Calculated properties

[rev-vdW-DF2] Ti(N(CH3)2)2(HCl)N adsorbed on N/Ti-terminated TiN(100) (remark: some starts fell apart, so it may be short-lived): total net Bader charge summed over the adsorbate atoms = -0.57 e, ΔΦ_ads at an area of 1.07 nm² per adsorbate = -0.59 eV, harmonic ν_max of the adsorbate = 3044 cm-1
[DFT (r2SCAN)] hydrogen interstitial near the heterointerface of an amorphous Al2O3 film on amorphous InGaZn4O7, 1.5 Å into the amorphous Al2O3 from interface 2, bonded to 1 O at charge +1, bonded to 2 In at charge -1 (remark: one site in one model; one charge is only metastable; its depth differs with its charge; the same calculation in HSE06 missed its lab check): thermodynamic transition level ε(+1/-1) relative to the valence band maximum of amorphous InGaZn4O7 = 2.37 eV